First-principles data

GGA-PBEsol run on monoclinic ordered Ge0.75Si0.25O2 (C2/m), neutral Ge vacancy (site 2 of 2), 36-atom cell (remark: doubtful: the moment doesn't fit the electron count, so bands are partly filled on this k-mesh) finished: total spin moment per cell = 3.526 μ_B, max. atomic spin moment ms = 0.427 μ_B
PBE+D3(BJ) run on Bi2Te2Se (R-3m), sheet, 3 layers finished: ionization energy = 5.0 eV